[PBE+D4] Cd2SSe (space group P4/mmm), neutral Se vacancy, 32-atom cell, from the pure elements (remark: doubtful): formation energy = 2.1 eV
[PBE] Ti4CN (space group #65), (100) face, 10.6 Å film: computed band gap = 0.0 eV
[LDA] tetragonal scheelite BiVO4 (space group #88), (001) face, 8.7 Å film: ionization energy = 7.5 eV
[r2SCAN] AlGa2N3 (space group Imm2), neutral Ga vacancy, 30-atom cell: net spin moment of the cell = 3 μB, largest spin moment on one atom = 0.511 μB
[PBEsol] AgInSe2 (space group #156), (11-20) face, 4.3 Å film: ionization energy = 5.7 eV
[HSEsol] CuPt-ordered In0.5Ga0.5Sb, (11-20) face, 6.8 Å film: electron affinity = 4.4 eV
[PBE] InAlO3 (space group #12), neutral antisite aluminum on the indium sublattice, 30-atom cell, from the pure elements (remark: doubtful: it includes the strain energy of another functional's geometry): formation energy = -3.3 eV
[PBE] ordered Ga0.5Al0.5As0.5Sb0.5 (space group #160), (11-20) face, 10.6 Å film: mean distance to the nearest neighbour = 2.525 Å, distance between the film's outermost nuclei = 9.294 Å, shortest distance between two atoms = 2.459 Å
[r2SCAN] beta-WSi2, indium at the silicon position, 1 in 18: substitution energy = 2.0 eV
[HSE06] Ca6O4SeS (space group #164): computed widest gap near the Fermi level = 2.106 eV, computed gap between filled and empty levels = 2.106 eV
[PET-OMAD-S (machine-learned potential)] ordered Mg0.5Cd0.5Te (space group #160), (11-20) face, 9.3 Å film: surface energy = 0.3 J/m²
[MACE-MPA-0+D3(BJ) (machine-learned potential)] zinc-blende AlAs (space group #216), neutral aluminum self-interstitial, 32-atom cell, Al-rich: formation energy = 1.8 eV